DFT results

crystal; symmetry; case; method; remark; formation energy [eV]
IrInO4; P2/c, monoclinic; neutral In-site vacancy, 24-atom supercell, referenced to the pure elements; r2SCAN; doubtful; 5.4
LaYSeS; R3m, rhombohedral; neutral S-site vacancy, 28-atom supercell, referenced to the pure elements; HSE06; doubtful: it includes the strain energy of another functional's geometry; 4.9
MgCdZnO3; P6_3mc, hexagonal; neutral Zn on the Cd site, 48-atom supercell, referenced to the pure elements; HSE06; doubtful: it includes the strain energy of another functional's geometry; -1.4
TiSiNbGe3; C2, monoclinic; neutral Ge-site vacancy (next to 3 Ge, 3 Nb, 2 Si and 2 Ti), 36-atom supercell, referenced to the pure elements; HSE06; doubtful: it includes the strain energy of another functional's geometry; 1.8
MgAl10O16; R3m; neutral Mg-on-Al antisite (site 3 of 6), 27-atom cell, from the pure elements; WC; doubtful: it includes the strain energy of another functional's geometry; 2.8
Sr3Ca5; R-3m, rhombohedral; neutral Sr-site vacancy (next to 12 Sr), 32-atom simulation cell, Ca-rich chemical potentials; r2SCAN; -; 1.1
Ba2MgGa3Al4; P-4m2, tetragonal; neutral Ga-site vacancy (5-fold site), 30-atom supercell, referenced to the pure elements; PET-OMat-S (machine-learned potential); -; 1.7
InAl5As6; R3, rhombohedral; neutral As-site vacancy (site 4 of 4), 24-atom supercell, referenced to the pure elements; MS1; doubtful: it includes the strain energy of another functional's geometry; 3.8
TiNb4C4; I4/m, tetragonal; neutral Nb on the Ti site, 36-atom supercell, referenced to the pure elements; HSE06; doubtful: it includes the strain energy of another functional's geometry; 0.6
GeSi4C2; Cm; neutral Si vacancy (site 6 of 8), 42-atom cell, from the pure elements; PBEsol; doubtful; -1.3
Hf2Pt2InBi; I-42d; neutral Bi-on-Hf antisite, 24-atom cell, from the pure elements; LDA; doubtful: it includes the strain energy of another functional's geometry; 2.2
InGaPAs; P2, monoclinic; neutral P-site vacancy (site 1 of 2), 24-atom supercell, referenced to the pure elements; PBEsol; -; 2.4
TiWMoAl9; Fmm2; neutral Al vacancy (next to 8 Al, 1 Mo, 1 Ti and 2 W), 36-atom cell, from the pure elements; PBEsol; -; 1.0
Y5SnTe4; I4/m, tetragonal; neutral Y on the Te site, 30-atom supercell, referenced to the pure elements; HSE06; doubtful: it includes the strain energy of another functional's geometry; 5.6
Zr3S; P1, triclinic; neutral Ar in an interstitial position, 32-atom simulation cell, S-rich chemical potentials; r2SCAN; -; 6.6
Nb11W; Immm, orthorhombic; neutral Nb-site vacancy (site 3 of 5), 36-atom simulation cell, Nb-rich chemical potentials; GAM; doubtful: it includes the strain energy of another functional's geometry; 4.9
Ag4Zn2Al; Cmmm, orthorhombic; neutral Al-site vacancy, 28-atom supercell, referenced to the pure elements; PBEsol; -; 1.3
Y5BSe4; I4/m, tetragonal; neutral Se on the B site, 40-atom supercell, referenced to the pure elements; r2SCAN+SOC; doubtful: it includes the strain energy of another functional's geometry; -2.7
In2Ga3PSb4; Cm; neutral In vacancy (site 1 of 2), 30-atom cell, from the pure elements; PET-OMat-S+D3(BJ) (machine-learned potential); -; 1.1
Ge6STe5; Pm, monoclinic; neutral Te-site vacancy (site 4 of 5), 24-atom supercell, referenced to the pure elements; PBEsol; doubtful; 1.6
SiBiTe3; -; neutral Te on the Bi site in a sheet, 30-atom supercell, referenced to the pure elements; MACE-MPA-0 (machine-learned potential); -; 1.1
Zr7CN6; C2/m, monoclinic; neutral Zr-site vacancy (site 1 of 4), 42-atom supercell, referenced to the pure elements; PET-MAD-S 1.6 (machine-learned potential); -; 3.1
La2Pd5Ge2; P4/mmm; neutral Pd vacancy (14-fold site), 36-atom cell, from the pure elements; r2SCAN; -; 1.7
TaMo3Se7Te; Cm, monoclinic; neutral Se-site vacancy (site 3 of 7), 24-atom supercell, referenced to the pure elements; SevenNet-0 (machine-learned potential); doubtful: it includes the strain energy of another functional's geometry; 2.2
W3MoS3Te5; P1; neutral S vacancy (site 1 of 3), 24-atom cell, from the pure elements; rev-vdW-DF2; doubtful: it includes the strain energy of another functional's geometry; 3.7
Sc4Ru3Si; P4/mmm, tetragonal; neutral Ru on the Si site, 32-atom supercell, referenced to the pure elements; r2SCAN; -; 0.6
MgY2Sc; P4mm, tetragonal; neutral Mg interstitial, 32-atom supercell, referenced to the pure elements; OFR2; doubtful: it includes the strain energy of another functional's geometry; 1.5
In3GaAl3P7; Imm2, orthorhombic; neutral In on the Al site (site 1 of 3), 28-atom supercell, referenced to the pure elements; rev-vdW-DF2; doubtful: it includes the strain energy of another functional's geometry; 1.1
TaNb3V2C3; P3m1, trigonal; neutral Nb-site vacancy (site 2 of 3), 36-atom supercell, referenced to the pure elements; MACE-MPA-0 (machine-learned potential); -; 4.2
LuPt2Si2; P4/nmm, tetragonal; neutral Lu interstitial, 30-atom supercell, referenced to the pure elements; GAM; doubtful: it includes the strain energy of another functional's geometry; 4.1
Ga4Al3Sb7; R3, rhombohedral; neutral Sb-site vacancy (next to 3 Al and 1 Ga), 28-atom supercell, referenced to the pure elements; r2SCAN+rVV10; doubtful: it includes the strain energy of another functional's geometry; 3.9
Al5As3Se3; Pm, monoclinic; neutral Se-site vacancy (2-fold site), 33-atom supercell, referenced to the pure elements; vdW-DF; doubtful: it includes the strain energy of another functional's geometry; 1.9